Crystal; System; Method; Remark; Dissociation energy at 0 K [eV]
gas-phase dissociation Hf(NEt2)3⁺ (rearranged) → Hf(NEt2)2⁺ (rearranged) + NEt2; -; ωB97M-V//ωB97X-D3(BJ); not checked against measurements; 4.48
gas-phase dissociation TiEtCl3⁻ → TiCl3⁻ + C2H5; -; ωB97M-V//ωB97X-D3(BJ); "not checked against measurements; unsure, as CCSD(T) disagrees"; 2.20
gas-phase dissociation IrMe(CO)3⁻ → Ir(CO)3 + CH3⁻; -; ωB97M-V//ωB97X-D3(BJ); not checked against measurements; 3.99
GeH3(NCO)⁺ → NCO⁺ + GeH3 (gas phase); -; ωB97M-V//ωB97X-D3(BJ); not checked against measurements; 5.42
reaction PtBr2(CO)⁺(g) → PtBr2⁺(g) + CO(g); -; ωB97M-V//ωB97X-D3(BJ); "not checked against measurements; a ground state's spin is unsure"; 2.15
anion dissociation (SiF3(NCO)⁻ → SiF2(NCO)⁻ + F, gas phase); -; ωB97M-V//ωB97X-D3(BJ); not checked against measurements; 4.58
the gas-phase dissociation MoO2Cl(OiPr)⁺ → MoO2(OiPr) + Cl⁺; -; ωB97M-V//ωB97X-D3(BJ); "not checked against measurements; the ion is at best metastable"; 6.98
the gas-phase dissociation AlCl2(NMe2)⁻ → AlCl2⁻ + NMe2; -; ωB97M-V//ωB97X-D3(BJ); not checked against measurements; 2.21
the gas-phase dissociation TeF5⁺ → TeF4⁺ + F; -; ωB97M-V//ωB97X-D3(BJ); not checked against measurements; 3.11
anion dissociation (RuH2Cl2⁻ → RuH2Cl⁻ + Cl, gas phase); -; ωB97M-V//ωB97X-D3(BJ); not checked against measurements; 4.05
gas-phase dissociation MoO(acac)2⁻ → MoO(acac) + acac⁻; acac: acetylacetonato; ωB97M-V//ωB97X-D3(BJ); "not checked against measurements; a ground state's spin is unsure"; 2.00
gas-phase dissociation InEtCl2⁺ → InEtCl + Cl⁺; -; ωB97M-V//ωB97X-D3(BJ); not checked against measurements; 7.60
the gas-phase dissociation In(NEtMe)3⁺ → In(NEtMe)2 + NEtMe⁺ (rearranged); -; ωB97M-V//ωB97X-D3(BJ); not checked against measurements; 0.79
gas-phase dissociation Mo(NtBu)2H⁻ → Mo(NtBu)2 + H⁻; -; ωB97M-V//ωB97X-D3(BJ); "not checked against measurements; a ground state's spin is unsure"; 3.78
the gas-phase dissociation CF3COOH⁺ → CF2C(O)OH + F⁺; parent molecule: trifluoroacetic acid; ωB97M-V//ωB97X-D3(BJ); not checked against measurements; 11.05
reaction GeH(NH2)2⁺(g) → Ge(NH2)2⁺(g) + H(g); -; ωB97M-V//ωB97X-D3(BJ); not checked against measurements; 3.55
reaction CF3CHO⁺(g) → CF3CO⁺(g) + H(g); parent molecule: trifluoroacetaldehyde; ωB97M-V//ωB97X-D3(BJ); not checked against measurements; 1.42
P⁻ + Br dissociation channel of gas-phase PBr⁻; -; ωB97M-V//ωB97X-D3(BJ); not checked against measurements; 3.28
gas-phase dissociation ZnMe(CF3)⁺ → Zn(CF3)⁺ + CH3; -; ωB97M-V//ωB97X-D3(BJ); not checked against measurements; 1.62
gas-phase dissociation Si(allyl)(OMe)3⁺ (rearranged) → Si(allyl)(OMe)2⁺ (rearranged) + OCH3; -; ωB97M-V//ωB97X-D3(BJ); not checked against measurements; 2.77
reaction Ir(CO)(PH3)⁺(g) → Ir(CO)⁺(g) + PH3(g); -; ωB97M-V//ωB97X-D3(BJ); "not checked against measurements; includes a large, rough spin-orbit shift"; 2.49
the gas-phase dissociation Co(allyl)(CO)2⁺ → Co(CO)2⁺ + allyl; -; ωB97M-V//ωB97X-D3(BJ); "not checked against measurements; the double hybrid and the other functionals disagree"; 2.46
the gas-phase dissociation Zn(allyl)2⁺ → Zn(allyl) + allyl⁺; -; ωB97M-V//ωB97X-D3(BJ); not checked against measurements; 2.70
anion dissociation (VO2(OH)⁻ → VO(OH) + O⁻, gas phase); -; ωB97M-V//ωB97X-D3(BJ); "not checked against measurements; unsure, as CCSD(T) disagrees"; 6.39